r2SCAN+rVV10 predicts that RhPtCu6 [P-6m2] has a density of states within about 0.2 eV of the Fermi level of 0.506 states/eV per atom.

PET-OMAD-S (machine-learned potential) predicts that Hf2NbTa2C5 [Imm2] (strained +0.75% in shear between [100] and [001]) has an energy relative to the unstrained cell of 0.488 meV/atom and a shear stress of 1.824 GPa.

DFT-PBE gives Mn2STe [P3m1] a lattice constant a of 3.774 Å, a lattice constant c of 6.359 Å, a density of 5.706 g/cm³ and a mean distance to the nearest neighbour of 2.642 Å.

rigid-ion Morse (force field) predicts that SrCaTi2O6 [I-42m] ((001) biaxial strain, ε = -1.5%) has an energy relative to the unstrained cell of 4.300 meV/atom and a mean in-plane stress, positive in tension of -3.981 GPa.

DFT-PBE gives CaAl2HfO6 [Imm2] a longest distance from Ca to its first shell of neighbours of 2.398 Å.

In experiments on unstrained Ag2S (monoclinic, P21/c), the band gap is 1.0 eV. hybrid DFT (HSE06) predicts that Ag2S [Cmcm] (-1.5% biaxial strain in (001), no Poisson relaxation) has a computed band gap of 2.16 eV.

DFT-PBE predicts that HfN [P6_3/mmc] (-3% biaxial strain in (0001), no Poisson relaxation) has a mean distance to the nearest neighbour of 2.227 Å, a shortest distance from Hf to its first shell of neighbours of 2.227 Å and a longest distance from Hf to its first shell of neighbours of 2.227 Å.

PET-MAD-S 1.6 (machine-learned potential) predicts that D022 TaAl3 has a lowest optical phonon at the zone centre (negative if imaginary) of 179.1 cm⁻¹.

PET-MAD-S 1.6 (machine-learned potential) gives Lu3ScAg4 [Im-3m] a bulk modulus of 72 GPa.

DFT-PBEsol predicts that WMo3N4 [P-6m2] (-4.5% strain along [0001], no Poisson relaxation) has a mean distance to the nearest neighbour of 2.109 Å, a shortest distance from Mo to its first shell of neighbours of 2.102 Å and a longest distance from Mo to its first shell of neighbours of 2.167 Å.

r2SCAN+rVV10 predicts that Au2In3 [C2/m] has a density of states within about 0.2 eV of the Fermi level of 0.376 states/eV per atom.

DFT-PBE gives SrNb3C6 [R3m] a density of states within about 0.2 eV of the Fermi level of 0.387 states/eV per atom.